gaseous YCp2Br⁺ (doublet, cation of: bromobis(cyclopentadienyl)yttrium) was studied in ωB97X-D3(BJ), where its Hirshfeld charge on Y equals 0.64 e, its least positive Hirshfeld charge on one cyclopentadienyl ligand equals 0.08 e, its most positive Hirshfeld charge on one cyclopentadienyl ligand equals 0.47 e, its Hirshfeld charge on Br equals -0.18 e, its Hirshfeld spin population on the Y atom equals 0.02 and its lowest Hirshfeld spin population on one cyclopentadienyl ligand equals 0.07.